DFT results

Task: estimate the HSE result for MgBeSnPbAs4 (I-4, No. 82).
Answer: hole mass (harmonic mean over directions) 0.153 m_e and energy of mixing from MgBeSn2As4 and MgBePb2As4 in the I-4 structure 5.738 meV/atom

Q: What does HSE give for a Sn2HgBi2(100) slab (P4/mbm, No. 127) (thickness t = 4.3 Å) (remark: doubtful: it includes the strain energy of another functional's geometry)?
A: The surface energy is 0.18 J/m².

Task: estimate the TASK result for ScRh6Ga5 (C2/m).
Answer: density of states within about 0.4 eV of the Fermi level 0.343 states/eV per atom

Task: estimate the GGA-PBEsol result for Y3RhIn2Al3 (P-62m) (remark: doubtful).
Answer: density of states within about 0.2 eV of the Fermi level 0.417 states/eV per atom